According to r2SCAN, rhombohedral Pb3ZnSTe3 (space group R3m) (on the lattice of Hg3ZnSTe3) (remark: without LO-TO splitting) has a top zone-centre optical mode of 361 cm^-1. According to PBEsol, monoclinic Ta2Nb2Pt (space group Cm) has a polycrystalline longitudinal elastic wave velocity vl of 4.738 km/s, a vt (polycrystal) of 2.341 km/s and an elastic Debye temperature θD of 304.2 K. According to r2SCAN, Zr6WPt (space group I4/mmm) (at 1.5 GPa) has a density of states N(E) averaged over approximately EF ± 0.2 eV of 1.014 states/eV per atom. At the r2SCAN level, V2CGe (space group R3m) shows a basal-plane ρλ of 11.52 10⁻¹⁶ Ω m² and a ρ0λ along c of 15.96 10⁻¹⁶ Ω m².